Calculated properties

| Compound | Space group | Case | Functional | Remark | Result |
|---|---|---|---|---|---|
| Zr2IrRu3 | R-3m | -0.75% biaxial strain in the (0001) plane | optB88-vdW | - | computed VBM–CBM gap 0.00 eV |
| CuAgCdGeSe₂Te₂ | P1 | [010] axis strained uniaxially by -1% | HSE06 | - | computed E_g (direct) 0.702 eV |
| VMnCoCu | Pmmm | - | mBEEF | doubtful | net magnetic moment μ 0.46 μB per atom |
| La₆CuAuAl₆Si₄ | P6̄2m | ε_biax = +4.5% in the (0001) plane | SevenNet-0 (machine-learned potential) | - | E_strain 15.89 meV atom⁻¹; average of the two in-plane principal stresses (tension taken as positive) 2.537 GPa |